## V₂Nb₂MoC₅ (#166)
DFT (PBE) results
average DOS within approximately ±0.2 eV of the Fermi level: 0.535 states/eV per atom

## VNBr (#65), at a pressure of 6 GPa
HSEsol results
magnetization M: 0.2 Bohr magnetons per atom

## Cs₂TeI₆ (#225), shear strain of +2.4% between the [110] and [001] directions
PET-OMat-S (machine-learned potential) results
energy difference ΔE with respect to the unstrained lattice: 0.558 meV/atom
shear stress τ: 0.141 GPa

## BaSrMg₄Bi₄ (#164), under uniaxial strain of +2.4% in the [1-100] direction
DFT (PBE) results
directional harmonic mean hole mass ⟨1/m_h*⟩⁻¹: 0.070 m₀
energy difference ΔE with respect to the unstrained lattice: 3.038 meV/atom
uniaxial stress σ (positive in tension): 1.212 GPa

## NaLaHf₂O₆ (#121), +1% (110) biaxial strain
DFT (r2SCAN) results
atomic volume: 13 Å^3/atom

## Sn2P (I41/amd)
PBE+D3(BJ) results
c33: 110.3 GPa
c44: 19.82 GPa

## NdSe (#225), lattice fixed to that of NdTe
hybrid DFT (HSE06) results
magnetization M: 1.9 Bohr magnetons per atom

## MgZn₃O₄ (#38)
WC results
electron band mass: 0.21 m₀